HSE06 run on Ba2CaCu2ZnO6 (P4/mmm, no. 123) finished: calculated lowest direct bandgap = 2.58 eV
r2SCAN+U run on Tl3MgNi2F9 (P-3m1, no. 164) finished: conduction-band effective mass = 1.80 m_0
r2SCAN run on FeTh2S5 (C2/c, no. 15) finished: average spin moment per Fe atom including induced moments = 3.84 μ_B
r2SCAN run on Sc5RuAu4 (P4/mmm) finished: total DOS at the Fermi energy calculated with SOC = 0.54 per eV per atom
r2SCAN run on Hf2FePdCu2Al2 (P-4m2, no. 115) finished: principal EFG component V_zz at the Hf site = -1.23 ×10²¹ V/m², Hf quadrupolar asymmetry parameter η_Q = 0.08, modulus of the hafnium nuclear quadrupole coupling e²Qq/h = 100 MHz, highest zero-field quadrupole resonance frequency of the Hf nuclei = 21.4 MHz, principal EFG component V_zz at the Fe site = 0.32 ×10²¹ V/m², Fe quadrupolar asymmetry parameter η_Q = 0.00
r2SCAN+rVV10 run on Na3MgIn3Br8 (R-3m, no. 166) finished: mean Bader charge on sodium atoms = 0.87 e, mean Bader charge on magnesium atoms = 1.72 e, mean Bader charge on indium atoms = 0.73 e, mean Bader charge on bromine atoms = -0.81 e
r2SCAN run on Ir4Zn5Ga (C2/m, no. 12) finished: unscreened Drude plasma frequency ħω_p = 4.53 eV, minimum Drude plasma frequency over polarization directions = 4.20 eV, energy of the lowest-lying plasmon = 19.66 eV, Q_LSP (−ε′/ε″) at 633 nm = 0.25, percentage of solar radiation absorbed by an opaque slab = 39 %, T_vis of a 10 nm film = 24 %
r2SCAN run on HfTiZnC (R3m) finished: unscreened Drude plasma frequency ħω_p = 3.80 eV, minimum Drude plasma frequency over polarization directions = 3.07 eV, energy of the lowest-lying plasmon = 16.43 eV, Q_LSP (−ε′/ε″) at 633 nm = 0.03, percentage of solar radiation absorbed by an opaque slab = 47 %, T_vis of a 10 nm film = 36 %
r2SCAN+rVV10 run on C16H18Au2Cl2S2 (P21/c, no. 14) finished: 5d-projected electron count per Au site in the occupied bands = 9.6, mean energy of the filled gold 5d states measured from the valence band edge = -2.04 eV, 2p-projected electron count per C site in the occupied bands = 3.1, 1s-projected electron count per H site in the occupied bands = 0.7, mean energy of the filled hydrogen 1s states measured from the valence band edge = -5.21 eV, 3p-projected electron count per S site in the occupied bands = 4.0
r2SCAN run on Hf5PdZn4 (P4/mmm) finished: magnetization M = 0.0 Bohr magnetons per atom
r2SCAN run on Mg2Pd8Pt3 (P-1, no. 2) finished: resistivity–mean free path product along the worst axis = 17.1 ×10⁻¹⁶ Ω m²
HSE06 run on Bi2CuTiS5 (Cmc21, no. 36) finished: largest magnitude of the magnetisation integrated over one Ti-centred atomic sphere = 0.31 μ_B